Simulation summary

With PET-OMAD-S (machine-learned potential), we obtain for tetragonal SnCSi$_{6}$ in P-42m, #111 a formation energy of 0.25 eV/atom.